DFT results

According to MACE-MPA-0 (machine-learned potential), In3BP4 (P-4m2) has a bulk modulus of 76 GPa.
At the PET-MAD-S 1.6 (machine-learned potential) level, BeCd2MgSe4 (Pm) shows a bulk modulus of 52 GPa.
According to PET-OMAD-S (machine-learned potential), ordered Cd0.5Hg0.5Te (I-42d) has a bulk modulus of 39 GPa.
According to DFT (PBEsol), Al2Ti6O (Fm-3m) has a bulk modulus of 144 GPa.
At the DFT (PBEsol) level, Rh3NiMn2Sc2 (Fmmm) shows a bulk modulus of 164 GPa.
At the rVV10 level, Sn3NbS2Se3 (P3m1) shows a bulk modulus of 34 GPa.
At the Stillinger-Weber (force field) level, Zn5CdS4Se2 (P3m1) shows a bulk modulus of 81 GPa.
At the rVV10 level, AlInS3 (C2/m) shows a bulk modulus of 32 GPa.
At the EAM (force field) level, Pd3NiCo2Fe6 (C2/m) shows a bulk modulus of 154 GPa.
According to hybrid DFT (HSE06), Sn2AlPd9 (P-3m1) has a bulk modulus of 167 GPa.
At the BEEF-vdW level, Bi3O4I (P4/mmm) shows a bulk modulus of 58 GPa.
According to DFT (PBEsol), Nb2BaF6 (P-31m) has a bulk modulus of 94 GPa.
At the GFN1-xTB (tight binding) level, Al5NPAs3 (Cm) shows a bulk modulus of 70 GPa.
At the DFT (LDA) level, Ba2AuP (Fm-3m) shows a bulk modulus of 49 GPa.
At the optB88-vdW level, ZnCa3O4 (Cmmm) shows a bulk modulus of 124 GPa.
At the DFT (PBEsol) level, Ag4AlTa (F-43m) shows a bulk modulus of 133 GPa.
At the SevenNet-0 (machine-learned potential) level, Ga2Al3PBi4 (R3m) shows a bulk modulus of 41 GPa.
At the rigid-ion Morse (force field) level, ordered Ni2Sn0.5Si0.5O4 (F-43m) shows a bulk modulus of 161 GPa.
At the DFT (PBEsol) level, ordered Ga0.25Al0.75N (Cm) shows a bulk modulus of 199 GPa.
At the DFT (PBEsol) level, Cu2AgNi (P2/m) shows a bulk modulus of 166 GPa.
According to SevenNet-0 (machine-learned potential), HfV3Ga2N2 (P3m1) has a bulk modulus of 152 GPa.
According to PET-MAD-S 1.6 (machine-learned potential), Bi2SnZn (R3m) has a bulk modulus of 36 GPa.
At the DFT (PBEsol) level, ZnRh3Ca2 (R-3m) shows a bulk modulus of 119 GPa.
At the hybrid DFT (HSE06) level, Cu2MgBaP2 (P-3m1) shows a bulk modulus of 75 GPa.
According to DFT (r2SCAN), AlSc2Mg (Fm-3m) has a bulk modulus of 68 GPa.
At the DFT (PBEsol) level, GaLiSTe (I212121) shows a bulk modulus of 36 GPa.
According to DFT (PBEsol), Al3ZrHf2 (Cmmm) has a bulk modulus of 115 GPa.
At the PET-OMAD-S (machine-learned potential) level, Zr2NbCN2 (Imm2) shows a bulk modulus of 249 GPa.
According to DFT (PBEsol), MoScB2 (Amm2) has a bulk modulus of 212 GPa.
At the hybrid DFT (HSE06) level, ordered In0.5Al0.25Ga0.25Se (I-42m) shows a bulk modulus of 31 GPa.
At the DFT (PBEsol) level, Cu3SbS4 (P-43m) shows a bulk modulus of 82 GPa.
According to PET-MAD-S 1.6 (machine-learned potential), Al4NbZr (F-43m) has a bulk modulus of 126 GPa.